Computed values

According to r²SCAN, the (10-10) surface of AgZn2 in P6_3/mmc, hexagonal (13.1 Å film) has a WF of 4.3 eV. At the LDA level, a two-dimensional (2D) nanosheet of WMoS2Se2 in Pm, monoclinic (1 layer) shows an ionisation energy of 5.7 eV. At the GGA-PBEsol level, CoAg in R-3m, rhombohedral shows a density of states within about 0.2 eV of the Fermi energy of 1.113 states/eV per atom, an average band velocity magnitude at E_F of 3.230 10⁵ m/s, a spin polarisation in the vicinity of the Fermi level of -74.24 % and a largest local spin magnetic moment μ_spin of 1.747 μ_B. According to LDA, MnFe3B2 in Fmm2, orthorhombic has a lattice parameter a of 4.027 Å, a b-axis lattice constant of 7.039 Å, a c-axis length of 6.964 Å, a ρ of 8.213 g/cm^3, a mean NN distance of 2.080 Å and a minimum interatomic distance of 2.014 Å. According to GGA-PBEsol, a thin film exposing the (110) face of AlAs (about 8 Å thick, with N for the outermost As) has a mean NN distance of 2.061 Å, an out-of-plane distance between the outermost atoms of 4.575 Å and a shortest interatomic distance between a substituted site and the remainder of the film of 1.855 Å. According to optB86b-vdW, Ge3SnSi2N8 in Pm, monoclinic (remark: doubtful) has a reciprocal of the direction-averaged inverse hole effective mass of 1.772 m0. According to PET-OMat-S (machine-learned potential), Zn3TeN4 in Pmn2_1, orthorhombic has an incompressibility of 131 GPa. According to GGA-PBE, Ta3Nb3Fe7 in R3m, rhombohedral has a magnetic moment per atom of 0.7 μ_B/atom. At the GGA-PBEsol level, the (110) surface of NiCuSi in F-43m, cubic (9.5 Å film) shows a computed band gap E_g of 0.0 eV. According to GGA-PBE, Ni8Ge5Si3 in Pm, monoclinic has a lattice parameter a of 5.313 Å, a b-axis lattice constant of 3.445 Å and a c-axis length of 11.50 Å. According to LDA, Cl substituting for S in Na4CaCS in P-6m2 (1 in 4) has a density of states within about 0.4 eV of the Fermi energy of 0.144 states/eV per atom. According to GGA-PBEsol, the (010) surface of AuGaO3 in Cc, monoclinic (12.5 Å film) has a surface energy per unit area of 0.6 J m⁻².